Calculated properties

When Ag2AlBS4 [I-4] is calculated with r2SCAN+rVV10, the volume is 18.4 Å³/atom.
When chalcopyrite cadmium silicon arsenide is calculated with rev-vdW-DF2, the volume is 24.2 Å³/atom.